Calculated properties

| Crystal | System | Method | Remark | Result |
|---|---|---|---|---|
| substitutional C at the Co site 4.3 Å below the Co/Si-terminated CoSi(100) surface | C displaced from the lattice site after relaxation | BEEF-vdW on rescaled rev-vdW-DF2 geometries | the same calculation in rev-vdW-DF2 missed its lab check on pure metals; the clean slab may be magnetic; run without spin, though it may be magnetic | ΔE_subst with CH₄(g) → C + 2 H₂(g) as the C source and ferromagnetic Co(s) as the Co sink 5.69 eV |
| single W-for-Cu substitution in the uppermost atomic plane of Cu(110) | - | r2SCAN+rVV10 on rescaled rev-vdW-DF2 geometries | the same calculation in rev-vdW-DF2 missed its lab check on pure metals; magnetic, but relaxed without spin | substitution energy E_sub (W on the Cu site, elemental solid reference states) 3.61 eV; energy change on moving the impurity to this site from an equivalent site 3.7 Å below the surface 1.35 eV |
| Mg in place of one Ru atom 4.2 Å below the Ru(0001) surface | - | rev-vdW-DF2 | this method missed its lab check on pure metals | substitution energy E_sub (Mg on the Ru site, elemental solid reference states) 0.66 eV |
| substitutional Rh on the Ta site in amorphous Ru₃₇Ta₃₇N₂₆ | averaged over sites | PBEsol on r2SCAN geometries | not checked against measurements; a learned potential made the glass; only 2 sites gave a value | E_sub (vs. bulk Rh and bulk Ta) 1.71 eV |
| single Ta-for-Al substitution in the terminating Al plane of Al₃Ta(110) | - | BEEF-vdW on rescaled rev-vdW-DF2 geometries | the same calculation in rev-vdW-DF2 missed its lab check on pure metals | substitution energy E_sub (Ta on the Al site, elemental solid reference states) 2.09 eV; energy change on moving the impurity to this site from an equivalent site 5.3 Å below the surface 0.71 eV |
| platinum incorporated at one Si lattice site 3.1 Å beneath the PtSi(011) surface (Si-terminated) | b < a < c setting | RPBE on rescaled rev-vdW-DF2 geometries | the same calculation in rev-vdW-DF2 missed its lab check on pure metals | substitution energy E_sub (Pt on the Si site, elemental solid reference states) 1.11 eV; energy change on moving the impurity to this site from an equivalent site 5.1 Å below the surface 0.03 eV |
| Si-terminated (112) slab of tetragonal WSi₂ with Mg substituted at one Si site 4.4 Å below the surface | - | BEEF-vdW on rescaled rev-vdW-DF2 geometries | the same calculation in rev-vdW-DF2 missed its lab check on pure metals | substitution energy E_sub (Mg on the Si site, elemental solid reference states) 1.53 eV |
| Sb-doped Rh(100) (one substitutional dopant, site 1.8 Å below the surface) | - | rev-vdW-DF2 | this method missed its lab check on pure metals | substitution energy of Sb for Rh (Sb referenced to gas-phase SbH₃ minus 3/2 H₂, Rh to solid Rh) -1.84 eV; energy change on moving the impurity to this site from an equivalent site 3.7 Å below the surface -0.14 eV |